Task: estimate the LAK with a full core hole on r²SCAN geometries result for an O atom (neighbours Zn at 1.96 Å (which has 4 O), In at 2.16 Å (5 O), In at 2.31 Å (5 O), In at 2.38 Å (6 O); 2.37 Å from the defect) at an O vacancy (charge +2; the missing O was bonded to 4 In; nearest metals In at 2.0 Å, In at 2.1 Å, In at 2.3 Å, In at 2.6 Å and In at 3.4 Å) in amorphous indium zinc oxide with an atomic In:Zn ratio of 2:1 (1 eV smearing, energy calibration from the experimental ZnO peak position) (remark: not checked against measurements; a learned potential made the glass).
Answer: peak cross-section of the O K-edge absorption (1st of 3 peaks) 0.92 Mb, peak cross-section of the O K-edge absorption (2nd of 3 peaks) 0.57 Mb and peak cross-section of the O K-edge absorption (3rd of 3 peaks) 0.38 Mb

Q: What does harmonic transition-state theory on r²SCAN+rVV10//rev-vdW-DF2 give for the decomposition of chemisorbed or physisorbed SiFI2 to surface-bound SiI2 and F on Co/Si-terminated CoSi2(110) (remark: the same calculation in rev-vdW-DF2 missed its lab check on barriers; an adsorbate has partly split)?
A: The log10 of the backward rate constant in s⁻¹ (300 °C, per site at unit coverages) is 7.7.